DFT results

## MgZn3Si2O8 (Cm)
r2SCAN+D4 results
remark: doubtful: the cell and its end members may not have kept one structure
energy of mixing from Mg2SiO4 and Zn2SiO4 in the Cmc21 structure: 1.294 meV/atom